First-principles data

Crystal  Symmetry  System  Functional  Remark  net magnetic moment μ [Bohr magnetons per atom]
AgFe2GaTe4  Aem2  -  HSE  not the ground state  1.00
SrCrSi4O10  P4/ncc  -  GGA-PBEsol  -  0.25
Cs3OsO4  I4/mmm  -  WC  -  0.12
Fe7Ni  I4/mmm  -  HSE12s  -  2.70
Sr3NiAs2O9  P-3m1  -  HSE  -  0.13
Ca2FePbO6  I4/m  on the lattice of Sr2FePbO6  LDA  -  0.28
MnPd4Cu  P-1  -  HSE12s  -  0.00
Mn7Pd9  I4/mmm  (110)-plane biaxial strain: +2.4%  GGA-PBEsol  not the ground state  1.94